First-principles data

| formula | symmetry | case | theory | remark | result | observed |
|---|---|---|---|---|---|---|
| Ag1 Cu4 Nb1 | F-43m, no. 216 | - | r2SCAN | - | bulk elastic modulus 170 GPa | - |
| Al1 Cu1 O4 Si1 | I-4, no. 82 | - | PBEsol | - | Debye temperature derived from elastic moduli 466.6 K | - |
| C4 Mo1 Si1 Ta2 | P3m1, no. 156 | - | PBEsol | - | spectral reflectance at 589 nm 46.14 %; refractive index at a wavelength of 589 nm 2.518; refractive index at a wavelength of 193 nm 1.993; extinction coefficient at 193 nm 2.248 | - |
| Cs1 Li1 Na1 Ni1 O2 | I-4m2, no. 119 | - | PBEsol | - | magnetization M 0.2 μB/atom | - |
| Ge1 La4 Mg3 | P4/mmm, no. 123 | (110) plane strained biaxially by +1% | r2SCAN | - | cell length a 4.001 angstrom; lattice parameter c 15.27 angstrom; density 4.763 g cm⁻³; average distance from each atom to its closest neighbor 3.307 angstrom; minimum first-shell distance around Mg 3.417 angstrom; distance from Mg to its farthest first-shell neighbor 4.001 angstrom | - |
| C1 Cd1 Cr2 | R3m, no. 160 | - | HISS | doubtful: the cell isn't fully relaxed | average volume per atom 13 Å3/atom | - |
| Fe3 Mn2 Ni1 Pt2 | Pmm2, no. 25 | under 6 GPa | HSE06 | not the ground state; doubtful: it relaxed to a cell whose proportions differ from the given one's by over 8% | N(E) within ~0.2 eV of E<sub>F</sub> 0.230 states/eV per atom; spin polarization near the Fermi level -12.59 %; maximum atom-resolved spin moment 4.179 μ_B | - |
| Nb1 Se1 Si1 | P4/nmm, no. 129 | - | HSEsol | - | computed bandgap energy 0.0 eV | - |
| Co6 Ge6 Hf1 | P6/mmm, no. 191 | (10-10) plane strained biaxially by +1.6% | PET-MAD-S 1.6 (machine-learned potential) | - | average volume per atom 13 Å3/atom | - |
| Bi2 Cd1 K2 Rb2 | R-3m, no. 166 | (10-10) plane strained biaxially by +2% | r2SCAN | - | CBM effective mass 0.20 mₑ | - |
| Ba2 O6 Ru1 Ti1 | P4/mmm, no. 123 | - | r2SCAN | - | formation energy from the elements -2.7 eV atom⁻¹ | - |
| Au3 Ni5 Sn4 Zr4 | P-43m, no. 215 | - | PBEsol | - | average volume per atom 17 Å3/atom | - |
| Hf4 S9 Se1 Sn1 | P3m1, no. 156 | - | r2SCAN+D3(BJ) | - | CBM effective mass 0.57 mₑ | - |
| Al1 As1 Bi1 P1 | Cm, no. 8 | - | MACE-MPA-0 (machine-learned potential) | - | lowest zone-centre optic mode frequency (negative when imaginary) 27.46 cm^-1 | - |
| Al5 Pt3 | Cmmm, no. 65 | - | LDA | doubtful: it includes the strain energy of another functional's geometry | formation energy from the elements -0.7 eV atom⁻¹ | - |
| Co4 Ga3 Ru1 | P4/mmm, no. 123 | - | r2SCAN | doubtful: it includes the strain energy of another functional's geometry | formation energy from the elements 0.0 eV atom⁻¹ | - |
| Rh1 Sn2 | Cmce, no. 64 | (010) plane strained biaxially by +1% | r2SCAN | - | cell length a 12.43 angstrom; b lattice parameter 6.280 angstrom; lattice parameter c 6.381 angstrom; density 9.076 g cm⁻³; average distance from each atom to its closest neighbor 2.769 angstrom; minimum first-shell distance around Rh 2.766 angstrom | unstrained Rh1 Sn2 (CoGe2 type): density = 9.39 g/cm³ (low-temperature form) |
| ordered EuS<sub>0.5</sub>Te<sub>0.5</sub> | P4/mmm, no. 123 | +1% uniaxial deformation along [100] | SevenNet-l3i5 (machine-learned potential) | - | strain-induced change in total energy 0.475 meV atom⁻¹; uniaxial stress (+ tensile, − compressive) 0.494 GPa | - |
| Rb2LiAuH6 | I4/mmm | - | RS-DDH | - | computed bandgap energy 4.4 eV | - |
| Al1 Hf3 P1 | Cmcm, no. 63 | - | PBEsol | without LO-TO splitting | highest-frequency Γ mode without LO–TO splitting 457 cm^-1 | - |
| Ba1 Mn1 O6 Os1 | P312, no. 149 | (0001) plane strained biaxially by -4.5% | r2SCAN-L | - | computed bandgap energy 0.0 eV | - |
| LuZr4TiGe4 | P4/m | - | PBEsol | - | lowest zone-centre optic mode frequency (negative when imaginary) 85.21 cm^-1 | - |
| YPd2Mg3 | P6/mmm | - | PBEsol | - | formation energy from the elements -0.5 eV atom⁻¹ | - |
| B1 In1 Nb1 Ta1 | P-3m1, no. 164 | - | LDA | - | N(E) within ~0.2 eV of E<sub>F</sub> 0.253 states/eV per atom | - |